DFT results

crystal  space group  method  remark  mixing energy relative to Ge2C and Sn2C in the I-4m2 structure [meV/atom]
ordered Sn0.25Ge1.75C  C2  r²SCAN  doubtful: the cell and its end members may not have kept one structure  42.68